Computed values

## clean amorphous Al2O3 surface, ligand transfer O* + NbCl5 → O-NbCl4* + Cl*, which hands Cl to a top Al atom (originally bonded to 3 O), 1.11 nm² cell
RPBE//r²SCAN+rVV10 results
remark: not checked against measurements; a higher saddle may lie on the way; one patch of a glass that a learned potential made
transition-state energy vs. reactants at infinite separation: -0.31 eV
backward reaction barrier: 0.44 eV

## amorphous GeSe2 network, reaction Se-Se + HBr → Se-Br + H-Se of one molecule with one Se-Se bond, at one 2.34 Å bond picked as typical, with the attacked Se bonded to 1 Se and 1 Ge, and the leaving Se to 1 Se and 1 Ge at an angle of 102° to the bond
rev-vdW-DF2 on r²SCAN+rVV10 geometries results
remark: barely checked against measurements; a learned potential made the glass; probably about 0.2 eV too low, to judge by coupled cluster on molecules; the highest of 2 saddles; the attacked bond doesn't fully break
barrier height ΔE‡ relative to the infinitely separated molecule and glass: 1.05 eV
activation barrier ΔE‡ referenced to the molecule's most stable precursor state at the bond: 1.54 eV

## amorphous carbon-doped silicon oxide (SiCOH) with a methyl/Si molar ratio of unity (represented by Si22C22O33H66), reaction Si-CH3 + HBr → Si-Br + CH4 of one molecule with one Si-CH3 bond, at one 1.84 Å bond picked for a low transition state, with the attacked Si bonded to 3 O and 1 C, and the leaving C to 3 H and 1 Si at angles of 111°, 111° and 112° to the bond
PBE0-D3(BJ) on r²SCAN+rVV10 geometries results
remark: barely checked against measurements; the glass is a bond-switching model; probably about 0.2 eV too low, to judge by coupled cluster on molecules
barrier height ΔE‡ relative to the infinitely separated molecule and glass: 1.07 eV
activation barrier ΔE‡ referenced to the molecule's most stable precursor state at the bond: 1.58 eV

## hydrogenated amorphous silicon carbide (SiC:H) with 42% H (modelled as Si40C44H60), reaction Si-CH3 + CH3OH → Si-OCH3 + CH4 of one molecule with one Si-CH3 bond, at one 1.89 Å bond picked for a low product, with the attacked Si bonded to 4 C, and the leaving C to 3 H and 1 Si at angles of 104°, 109° and 122° to the bond
r²SCAN+rVV10 results
remark: barely checked against measurements; the glass is a bond-switching model; probably about 0.2 eV too low, to judge by coupled cluster on molecules
barrier height ΔE‡ relative to the infinitely separated molecule and glass: 2.28 eV
activation barrier ΔE‡ referenced to the molecule's most stable precursor state at the bond: 2.56 eV

## amorphous Ta2O5 network, reaction Ta-O + CH3OH → Ta-OCH3 + H-O of one molecule with one Ta-O bond, at one 2.11 Å bond picked as typical, with the attacked Ta bonded to 6 O, and the leaving O to 3 Ta at angles of 104° and 127° to the bond
r²SCAN+rVV10 results
remark: barely checked against measurements; a learned potential made the glass; other bonds change too; probably about 0.2 eV too low, to judge by coupled cluster on molecules; the search is unsure in glasses with a metal; the attacked bond doesn't fully break; includes a lasting rearrangement of the glass
barrier height ΔE‡ relative to the infinitely separated molecule and glass: 2.04 eV

## amorphous WO3 network, reaction W-O + H2S → W-SH + H-O of one molecule with one W-O bond, at one 1.81 Å bond picked as typical, with the attacked W bonded to 4 O, and the leaving O to 2 W at an angle of 124° to the bond
r²SCAN+rVV10 results
remark: barely checked against measurements; a learned potential made the glass; its cells are open ones, with large voids; probably about 0.2 eV too low, to judge by coupled cluster on molecules; the search is unsure in glasses with a metal; the attacked bond doesn't fully break
barrier height ΔE‡ relative to the infinitely separated molecule and glass: 0.69 eV
activation barrier ΔE‡ referenced to the molecule's most stable precursor state at the bond: 1.21 eV

## α-cristobalite SiO2(101) terminated by 4.9 non-geminal single silanol groups per nm², reaction O-AlEt2* + O3 → O-AlEt(CH2CH2-OOOH)* (oxidant's insertion; following O-H* + AlEt3 → O-AlEt2* + C2H6; the grafted Al is bonded to one O and one OH of the surface), 1.63 nm² cell
rev-vdW-DF2//r²SCAN+rVV10 results
remark: not checked against measurements; a higher saddle may lie on the way; a lower path may exist; a spin crossing wasn't calculated; one determinant describes ozone poorly
saddle-point energy relative to the separated reactants: -0.58 eV
reverse reaction barrier measured from an intermediate: 1.65 eV

## otherwise H-covered 3C-SiC(001)-2×1, reaction H(g) + CH3* → CH4(g) (abstraction by a radical) at a surface Si atom, a neighbouring Si bears H, 1.52 nm² cell
rev-vdW-DF2//r²SCAN+rVV10 results
remark: r2SCAN+rVV10 missed its lab check on barriers; a higher saddle may lie on the way
saddle-point energy relative to the separated reactants: 0.54 eV
barrier for the back reaction of the adsorbed products: 2.02 eV